DFT results

Compound & Symmetry & Theory & Remark & Energy relative to the ordered Cmmm structure [meV/atom] \\
\hline
Bi$_2$TaYO$_8$ & Cmm2 & r2SCAN meta-GGA & doubtful: the cells may differ in a second way, such as a distortion that only some of them made, so their differences needn't come from the stated change & -23.76 \\